With r²SCAN+rVV10, we obtain for P-3m1 PtS2(0001) on R-3m RbSmO2(0001) a work of separation of 0.40 J m-2, a closest atomic contact across the interface of 3.49 angstrom and an interface dipole of 3.41 eV. With r²SCAN+rVV10, we obtain for the Pca21 ZrO2(100)/Fd-3m Gd2Ti2O7(100) interface a work of separation of 1.95 J m-2 and a closest atomic contact across the interface of 1.98 angstrom. Calculations on Pt(001) on top of Ti-ended Ti2AlN(0001) with r²SCAN+rVV10 (remark: this method failed its lab check) yield a work of separation of 6.56 J m-2, an adhesion energy Wad (capped at twice the metal's surface energy) of 5.00 J m-2 and an equilibrium contact angle of 0 °. With r²SCAN+rVV10, we obtain for the R-3m CuInO2(01-12)/F-43m InAs(110) interface a work of separation of 1.11 J m-2, a closest atomic contact across the interface of 2.25 angstrom and an interface dipole of -0.19 eV. Calculations on the Fm-3m Ir(111)/R-3m Sr3V2O8(0001) interface with r²SCAN+rVV10 (remark: this method failed a lab check: work of separation) yield a work of separation of 0.81 J m-2. Calculations on CuZn(110) on top of β-gallia-type Ga2O3(010) with r²SCAN+rVV10 (remark: this method failed a lab check: a work of adhesion's change between two substrates) yield a work of separation of 1.78 J m-2, an adhesion energy Wad (capped at twice the metal's surface energy) of 1.78 J m-2 and an equilibrium contact angle of 84 °. Calculations on the P-4m2 Ga2AsP(112) [zincblende (110)]/P-4m2 InGaP2(112) [zincblende (110)] interface, fit 2 with r²SCAN+rVV10 yield a work of separation of 1.86 J m-2, a minimum atom–atom separation across the interface of 2.35 angstrom and an interface dipole of 0.07 eV. Calculations on Ag(111) on MgSiN2(010) (β-NaFeO2 structure) with r²SCAN+rVV10 (remark: this method failed its lab check) yield a work of separation of 0.98 J m-2, an adhesion energy Wad (capped at twice the metal's surface energy) of 0.98 J m-2 and an equilibrium contact angle of 102 °.